We ran dielectric-dependent PBE0 on 4H-SiC covered by amorphous B₂Hf₂O₇ (remark: a learned potential made the glass) and found that its calculated band gap of the dielectric is 7.32 eV.
When the Pt(111)/VRh₃(111) interface is calculated with r2SCAN+rVV10, the ideal work of separation (W_sep) is 4.80 J m⁻², the shortest film–substrate distance is 2.69 Å and the contact potential V_c is 0.648 eV.
When the Sc₃InN(111)/rhombohedral MoS₂(0001) interface is calculated with r2SCAN+rVV10, the shortest film–substrate distance is 2.50 Å and the dipole potential step across the interface is -0.839 eV.
We ran r2SCAN+rVV10 on the Ru(101̄0)/Ba₄As₂O(001) interface, coincidence cell 3 and found that its shortest film–substrate distance is 2.50 Å and its dipole potential step across the interface is 2.83 eV.